Computed values

Hf2CoRhSb2 (Pm) / r2SCAN / effective mass of holes in the b direction 0.49 mₑ / hole effective mass m$_h$* at 4° from [100] 0.65 mₑ / hole effective mass at 4 degrees from the direction perpendicular to the ab plane 4.0 mₑ
calcium nickel silicide Ca$_3$Ni$_4$Si$_2$ (C2/m) / r2SCAN / interband imaginary permittivity ε″ at 3 eV 8.7 / interband imaginary permittivity ε″ at 5 eV 5.2